Calculated properties

Calculations on Sn3O4 (space group P4_2/mbc, no. 135) with r2SCAN yield an average QTAIM atomic volume of Sn of 19.8 Å³ and an average QTAIM atomic volume of O of 14.4 Å³. Calculations on Sr2Pt4Si3Sb (space group P-4m2) with r2SCAN yield an average QTAIM atomic volume of Sr of 17.1 Å³, an average QTAIM atomic volume of Pt of 24.6 Å³, an average QTAIM atomic volume of Si of 14.2 Å³ and an average QTAIM atomic volume of Sb of 20.2 Å³. With r2SCAN, we obtain for Y5Pd2Pt (space group I4/mcm, no. 140) an average QTAIM atomic volume of Y of 18.5 Å³, an average QTAIM atomic volume of Pd of 30.5 Å³ and an average QTAIM atomic volume of Pt of 42.0 Å³. Calculations on LiBaCl3 (space group Pm-3m, no. 221) with r2SCAN yield an average QTAIM atomic volume of Li of 3.2 Å³, an average QTAIM atomic volume of Ba of 27.3 Å³ and an average QTAIM atomic volume of Cl of 28.2 Å³. Calculations on MnNi3 (space group Pmmm, no. 47) with r2SCAN yield an average QTAIM atomic volume of Mn of 10.5 Å³ and an average QTAIM atomic volume of Ni of 11.5 Å³. Calculations on Ca2SnBiN (space group P4/mmm, no. 123) with r2SCAN yield an average QTAIM atomic volume of Ca of 14.0 Å³, an average QTAIM atomic volume of Sn of 27.0 Å³, an average QTAIM atomic volume of Bi of 43.5 Å³ and an average QTAIM atomic volume of N of 16.7 Å³. Calculations on CrPt12In3 (space group P4/mmm, no. 123) with r2SCAN yield an average QTAIM atomic volume of Cr of 9.4 Å³, an average QTAIM atomic volume of Pt of 17.1 Å³ and an average QTAIM atomic volume of In of 12.8 Å³. Calculations on Ca2HgBr6 (space group C2/m, no. 12) with r²SCAN+rVV10 yield an average QTAIM atomic volume of Ca of 13.6 Å³, an average QTAIM atomic volume of Hg of 21.3 Å³ and an average QTAIM atomic volume of Br of 38.5 Å³. Calculations on Zr2Co3Si5 (space group Ibam, no. 72) with r2SCAN yield an average QTAIM atomic volume of Zr of 13.4 Å³, an average QTAIM atomic volume of Co of 13.9 Å³ and an average QTAIM atomic volume of Si of 13.4 Å³. With r2SCAN, we obtain for La2Pt2Sn (space group P4/mbm, no. 127) an average QTAIM atomic volume of La of 20.9 Å³, an average QTAIM atomic volume of Pt of 26.4 Å³ and an average QTAIM atomic volume of Sn of 29.2 Å³. Calculations on YZr2 (space group Cmcm) with r2SCAN yield an average QTAIM atomic volume of Y of 22.0 Å³ and an average QTAIM atomic volume of Zr of 28.2 Å³. With r2SCAN, we obtain for Sc2Pt2Sn (space group C2/c) an average QTAIM atomic volume of Sc of 11.3 Å³, an average QTAIM atomic volume of Pt of 25.2 Å³ and an average QTAIM atomic volume of Sn of 23.2 Å³. With r2SCAN, we obtain for K2SbO2(PO4) (space group Pnma, no. 62) an average QTAIM atomic volume of K of 20.7 Å³, an average QTAIM atomic volume of Sb of 9.0 Å³, an average QTAIM atomic volume of P of 2.9 Å³ and an average QTAIM atomic volume of O of 16.7 Å³. Calculations on AuTa2Se6 (space group C2/m, no. 12) with r²SCAN+rVV10 yield an average QTAIM atomic volume of Au of 21.7 Å³, an average QTAIM atomic volume of Ta of 13.2 Å³ and an average QTAIM atomic volume of Se of 26.1 Å³. With r2SCAN, we obtain for Y3Rh2PdSn3 (space group P-62m, no. 189) an average QTAIM atomic volume of Y of 15.2 Å³, an average QTAIM atomic volume of Rh of 25.3 Å³, an average QTAIM atomic volume of Pd of 21.2 Å³ and an average QTAIM atomic volume of Sn of 24.3 Å³. Calculations on Li2GaH5 (space group I41/amd) with r2SCAN yield an average QTAIM atomic volume of Li of 3.7 Å³, an average QTAIM atomic volume of Ga of 15.7 Å³ and an average QTAIM atomic volume of H of 12.0 Å³.